Simulation summary

PBEsol predicts that the (11-20) surface plane of GaAl3O6 in R-3 (t_film = 7.3 Å) has a specific surface energy of 1.71 J m⁻².
PBEsol gives Ta substituting for W in WN in P63mc (1 in 18) a substitution energy E_sub of -1.05 eV.
PBE+D3(BJ) predicts that the (11-20) surface of MgZnO2 in P3m1 (9.9 Å film) has a conduction band minimum below the vacuum level of 3.66 eV.
r2SCAN+rVV10 predicts that Ca4SnPbO8 in P2/m (remark: doubtful) has a hole effective mass mh* harmonically averaged over directions of 2.014 m_0.